Ni6PdPt5 (space group Immm)
functional: r²SCAN+rVV10
remark: doubtful: it includes the strain energy of another functional's geometry
formation energy: -0.10 eV/atom

NiHfGe (space group P6_3mc)
functional: DFT (LDA)
remark: doubtful: it includes the strain energy of another functional's geometry
formation energy: -0.79 eV/atom

Al2BaTe4 (space group P4/nbm)
functional: DFT-PBEsol
formation energy: -0.87 eV/atom

FeNa3SiCO7 (space group P2_1/m)
functional: DFT-r2SCAN
remark: not the ground state
formation energy: -2.14 eV/atom

Bi2Pb2AsPO10 (space group P1)
functional: DFT-PBEsol
formation energy: -1.59 eV/atom

PdPtSe2S2 (space group C2/m)
functional: r²SCAN+D3(BJ)
formation energy: -0.38 eV/atom

FeTlRb2O4 (space group I-4)
functional: DFT-HSE06
remark: not the ground state
formation energy: -1.33 eV/atom

PtPdTe3Se (space group P3m1), sheet, 1 layer
functional: HSE06+D3(BJ)
remark: doubtful: it includes the strain energy of another functional's geometry
formation energy: -0.24 eV/atom